Calculations on Sr2RuH6 (Fm-3m) with r²SCAN yield an electron DOS mass m_de of 1.6 m_0, a conduction band effective density of states N_c at 300 K of 4.9e+19 cm⁻³, an energy separation to the next conduction band of 1.34 eV, an effective mass (holes) of 22 m_0, a hole density-of-states effective mass of 36 m_0 and a valence-band effective DOS at 300 K of 5.5e+21 cm⁻³.
With r²SCAN, we obtain for Mg2N2Zn (I4/mmm) an electron DOS mass m_de of 1.1 m_0, a conduction band effective density of states N_c at 300 K of 3.1e+19 cm⁻³, an energy separation to the next conduction band of 3.84 eV, an effective mass (holes) of 0.96 m_0, a hole density-of-states effective mass of 5.3 m_0 and a valence-band effective DOS at 300 K of 3.1e+20 cm⁻³.
Calculations on FeGa2S3Se (P1) with r²SCAN yield an electron DOS mass m_de of 3.4 m_0, a conduction band effective density of states N_c at 300 K of 1.6e+20 cm⁻³, a ΔE to next CB (same spin) of 0.49 eV, an effective mass (holes) of 5.4 m_0, a hole density-of-states effective mass of 7.4 m_0 and a valence-band effective DOS at 300 K of 5.1e+20 cm⁻³.
With r²SCAN+U+rVV10, we obtain for Cs2VCl4F2 (C2/m) an electron DOS mass m_de of 14 m_0, a conduction band effective density of states N_c at 300 K of 1.3e+21 cm⁻³, a ΔE to next CB (same spin) of 0.01 eV, an effective mass (holes) of 19 m_0, a hole density-of-states effective mass of 11 m_0 and a valence-band effective DOS at 300 K of 9.6e+20 cm⁻³.